Simulation summary

Compound; Case; Method; Remark; Result
TMS-functionalized α-cristobalite SiO2(101) with 2.4 O-TMS and 2.4 OH per nm²; "C atom (in C5H5F3O2; bonded to H and 2 C) of reacted trifluoroacetylacetone (enol) (turned into C6H8F3O2 (with CH3 from the slab, on Si)), adsorbed at an areal density of 0.61/nm²"; r2SCAN ΔSCF on r2SCAN+rVV10 geometries; "not checked against measurements; one of several forms of this termination; other products may be lower"; "core-level C 1s binding-energy shift (relative to C bonded to H and 2 C in gaseous Htfac) -1.95 eV; initial-state part of the C 1s shift (relative to C bonded to H and 2 C in gaseous Htfac) -1.11 eV; final-state (screening) part of the C 1s shift (relative to C bonded to H and 2 C in gaseous Htfac) -0.84 eV"
bare Rh(111); "C atom (in CH2O; bonded to 2 H and O, and to Rh of the surface) of the adsorbed product of the step OMe* → H2C=O* + H* (earlier: OMe is adsorbed alone), coverage 1.01 per nm²"; PBEsol ΔSCF on r2SCAN+rVV10 geometries; "not checked against measurements; the product may have lower forms"; core-level C 1s binding-energy shift (relative to C bonded to 3 H and O in gaseous MeOH, after adding the adsorbate-free surface's work function) -2.66 eV
hydroxylated (001) face of anatase-phase TiO2 bearing 4.7 terminal OH groups per square nanometer; "C atom (in C6H16N, which has no bond to the surface; bonded to 3 H and C; one of 3 alike) of reacted NEt3 (turned into C6H16N (with H from the slab, with no bond to the surface)), adsorbed at an areal density of 0.78/nm²"; r2SCAN ΔSCF on r2SCAN+rVV10 geometries; "not checked against measurements; the real surface's full reconstruction is left out; other products may be lower"; "core-level C 1s binding-energy shift (relative to C bonded to 3 H and C in gaseous NEt3) 0.88 eV; initial-state part of the C 1s shift (relative to C bonded to 3 H and C in gaseous NEt3) 1.78 eV; final-state (screening) part of the C 1s shift (relative to C bonded to 3 H and C in gaseous NEt3) -0.90 eV"
hydroxylated α-Al2O3(0001) termination with 15.3 μ-OH/nm²; "C atom (in a molecule with no bond to the surface; bonded to 2 H, C and Si) of intact adsorbed (3-aminopropyl)triethoxysilane, adsorbed at an areal density of 0.73/nm²"; r2SCAN ΔSCF on r2SCAN+rVV10 geometries; not checked against measurements; "core-level C 1s binding-energy shift (relative to C bonded to 2 H, C and Si in gaseous APTES) -0.47 eV; initial-state part of the C 1s shift (relative to C bonded to 2 H, C and Si in gaseous APTES) 0.30 eV; final-state (screening) part of the C 1s shift (relative to C bonded to 2 H, C and Si in gaseous APTES) -0.77 eV"
(-111) face of monoclinic-phase HfO2 hydroxylated to 2.3 terminal and 2.3 bridging OH nm⁻² with 2.3 coadsorbed H2O nm⁻²; C atom (bonded to 3 H and C) of intact adsorbed acetic acid, adsorbed at an areal density of 0.76/nm²; HSE06 ΔSCF on r2SCAN+rVV10 geometries; "not checked against measurements; at best metastable, as a reacted form is lower"; C 1s CLS vs. the C site with 3 H and one C as bonded neighbors in gas-phase AcOH -0.66 eV
Ru(0001)-p(2×2)-O (θ = 1/4, hcp sites); C atom (bonded to H, 2 C and Pt) of intact adsorbed Pt(MeCp)Me3, adsorbed at an areal density of 0.99/nm²; PBEsol ΔSCF on r2SCAN+rVV10 geometries; "not checked against measurements; partly dissociated, with a bond stretched by over 18%"; core-level C 1s binding-energy shift (relative to C bonded to H, 2 C and Pt in gaseous Pt(MeCp)Me3, 1.41, 1.43 and 2.33 Å from its heavy neighbours, after adding the adsorbate-free surface's work function) -1.32 eV
clean (111) surface of iridium; C atom (bonded to H, 2 C and Co, and to Ir of the surface) of intact adsorbed CoCp2, adsorbed at an areal density of 0.98/nm²; PBEsol ΔSCF on r2SCAN+rVV10 geometries; "not checked against measurements; partly dissociated, with a bond stretched by over 18%; may be in another magnetic state"; E_B(C 1s) + Φ(adsorbate-free surface) − E_B(C 1s of C bonded to 4 H in gas-phase CH4) -0.98 eV
bare C54-phase TiSi2(001); "C atom (in C6MoO5; bonded to O and Mo; C-O 1.18 Å, C-Mo 2.02 Å) of reacted Mo(CO)6 (split into C6MoO5 (on Si and Ti) and O (on Si and Ti)), adsorbed at an areal density of 0.64/nm²"; RPBE ΔSCF on r2SCAN+rVV10 geometries; "not checked against measurements; the thin slab distorts; the surface is metastable, as it has a lower form; other products may be lower"; C 1s core-level shift (work function of the adsorbate-free surface added) with respect to C bound to O and Mo in gaseous molybdenum hexacarbonyl -3.29 eV
SiO2/4H-SiC(11-20) interface; "C atom (bonded to 3 Si at 1.77 to 1.79 Å; 2.2 Å from the defect's centre; 0.7 Å into the 4H-SiC from the interface) at a Si vacancy with added 2 H (charge -2; 2.2 Å into the 4H-SiC from the interface) in a stack"; PBEsol ΔSCF on HSE06 geometries; "atoms' shifts narrowly missed their lab check; one small model of the interface"; "XPS binding-energy shift of C 1s from the same atom's defect-free value -2.52 eV; initial-state contribution to the C 1s core-level shift relative to the same atom without the defect -2.40 eV; screening part of the defect-induced C 1s core-level shift (same atom, with vs. without the defect) -0.12 eV"
clean β-Si3N4(0001) surface; "C atom (bonded to 3 H and N; C-N 1.44 Å; one of 2 alike) of intact adsorbed Ti(NMe2)4, adsorbed at an areal density of 0.67/nm²"; HSE06 ΔSCF on r2SCAN+rVV10 geometries; "not checked against measurements; the surface is metastable, as it has a lower form; at best metastable, as a reacted form is lower"; shift of the C 1s binding energy relative to C bonded to 3 H and N in gaseous Ti(NMe2)4, mean over 8 alike atoms 1.85 eV
bare GaAs(110); "C atom (in C2H6N; bonded to 3 H and N; one of 2 alike) of the adsorbed product of the step Ti(NMe2)4 → Ti(NMe2)3* + NMe2*, coverage 0.74 per nm²"; HSE06 ΔSCF on r2SCAN+rVV10 geometries; "not checked against measurements; the product may have lower forms"; shift of the C 1s binding energy relative to C bonded to 3 H and N in gaseous Ti(NMe2)4, mean over 8 alike atoms -0.85 eV
bare Si(100), with buckled dimers (p(2×2)); "C atom (in C12H29N3Ta; bonded to N and 3 C) of reacted Ta(NtBu)(NEt2)3 (split into C12H29N3Ta (on Si) and C4H10N (on Si)), coverage 0.42 per nm²"; r2SCAN ΔSCF on r2SCAN+rVV10 geometries; "not checked against measurements; other products may be lower"; "core-level C 1s binding-energy shift (relative to C bonded to N and 3 C in gaseous Ta(NtBu)(NEt2)3) 0.48 eV; initial-state part of the C 1s shift (relative to C bonded to N and 3 C in gaseous Ta(NtBu)(NEt2)3) 1.93 eV; final-state (screening) part of the C 1s shift (relative to C bonded to N and 3 C in gaseous Ta(NtBu)(NEt2)3) -1.45 eV"